Simulation summary

[r²SCAN] YAuSi (P31m), Li substituting for Au, 1 in 9: energy of substitution = 0.2 eV
[MS0] Sn₄TaTi (I4/mcm, #140), substitutional niobium on the titanium site, 1/4 substitution (remark: doubtful: it includes the strain energy of another functional's geometry): energy of substitution = 0.6 eV
[LDA] CdMg₃S₆Zn₂ (Cm, #8), substitutional bismuth on the magnesium site (site 1 of 3), 1/9 substitution (remark: doubtful: it includes the strain energy of another functional's geometry): energy of substitution = 4.2 eV
[HSE06] Hf₃Y₂Zn₂ (R3m, #160), substitutional aluminum on the zinc site (next to 4 Hf, 4 Y and 3 Zn), 1/8 substitution (remark: doubtful: it includes the strain energy of another functional's geometry): energy of substitution = -0.2 eV
[MACE-MPA-0 (machine-learned potential)] In₄Pd₃RhSr₂ (C222, #21), substitutional cadmium on the indium site (site 2 of 3), 1/12 substitution: energy of substitution = 0.2 eV
[mBEEF] MgP2H10O10 (P-1), Ge substituting for P, 1 in 4 (remark: doubtful: it includes the strain energy of another functional's geometry): energy of substitution = 4.0 eV
[PBEsol] Nb8Fe2PdSb4 (C2), Mo substituting for Nb, 1 in 16: energy of substitution = 0.6 eV
[HSE06] Se₄V₅ (I4/m, #87), substitutional lithium on the vanadium site (12-fold site), 1/15 substitution: energy of substitution = 1.3 eV
[vdW-DF-C09] Al₂Co₂HfIr₂Mn (P4̄m2, #115), substitutional mercury on the aluminum site (8-fold site), 1/8 substitution (remark: doubtful: it includes the strain energy of another functional's geometry): energy of substitution = 2.2 eV
[PBEsol] CuNbRh₂ (P4/mmm, #123), substitutional lithium on the copper site, 1/8 substitution: energy of substitution = 0.2 eV
[PET-OMAD-S (machine-learned potential)] Pt₅S₄Se₃Te₃ (P1, #1), substitutional phosphorus on the sulfur site (site 4 of 4), 1/8 substitution (remark: doubtful: it includes the strain energy of another functional's geometry): energy of substitution = 0.2 eV
[r2SCAN+rVV10] Si2GeSn (I212121), P substituting for Si (next to 2 Ge and 2 Si), 1 in 16: energy of substitution = 0.4 eV
[r2SCAN-L] AgScSe₄Zr (Imma, #74), substitutional tellurium on the selenium site (next to 1 Ag, 2 Sc and 1 Zr), 1/32 substitution (remark: doubtful: it includes the strain energy of another functional's geometry): energy of substitution = 0.8 eV
[SOGGA11] ordered BeS₀.₅Se₀.₅ (I4̄2d, #122), substitutional bromine on the sulfur site, 1/8 substitution: energy of substitution = 2.8 eV
[r2SCAN+SOC] Ag₅Al₇Y (C2, #5), substitutional cadmium on the aluminum site (next to 6 Ag, 7 Al and 1 Y), 1/14 substitution (remark: doubtful: it includes the strain energy of another functional's geometry): energy of substitution = 0.0 eV
[r2SCAN-L] PtTe2 (P-3m1), Hf substituting for Pt, 1 in 9 (remark: doubtful: it includes the strain energy of another functional's geometry): energy of substitution = -0.5 eV
[PBEsol] CoNi₂Pt₂ (I4mm, #107), substitutional gold on the platinum site (next to 4 Co, 4 Ni and 4 Pt), 1/10 substitution: energy of substitution = 0.6 eV
[HSE06] AuCu₂Y₄Zn (R3̄m, #166), substitutional cadmium on the gold site, 1/4 substitution (remark: doubtful: it includes the strain energy of another functional's geometry): energy of substitution = 1.2 eV
[PET-MAD-S 1.6 (machine-learned potential)] CuHf₆Pd (C2/m, #12), substitutional silver on the copper site, 1/4 substitution: energy of substitution = 0.4 eV
[r2SCAN+D3(BJ)] HfSSe (P1), As substituting for Se (site 1 of 5), 1 in 10: energy of substitution = 2.4 eV
[r2SCAN+SOC] MgY4Zn2Al (R-3m), Sc substituting for Y (14-fold site), 1 in 16 (remark: doubtful: it includes the strain energy of another functional's geometry): energy of substitution = 0.2 eV
[r²SCAN] HgTe₇Zn₆ (P1, #1), substitutional iodine on the tellurium site (site 1 of 7), 1/14 substitution: energy of substitution = 0.9 eV
[PBEsol] hexagonal close-packed Ag, substitutional manganese, 1/36 substitution (remark: doubtful): energy of substitution = 0.8 eV
[LDA] ordered Sn₀.₃Ge₀.₃Si₀.₄ (Cm, #8), substitutional arsenic on the germanium site (next to 1 Ge, 1 Si and 2 Sn), 1/9 substitution (remark: doubtful: it includes the strain energy of another functional's geometry): energy of substitution = 0.4 eV